Computed values

DD-PBE0 on HSE06 geometries run on gallium nitride (GaN), Zn_Ga–Mn_Ga complex, charge 0, spin 3/2, about Cs symmetry, nucleus: Ga with 4 N at 1.94 to 1.98 Å, 3.18 Å from the atom with the most spin, mean of 2 alike finished: nuclear quadrupole coupling constant (NQCC) of gallium-69 = 8.10 MHz, integrated spin magnetization in the atom's Voronoi volume = 0.006 electrons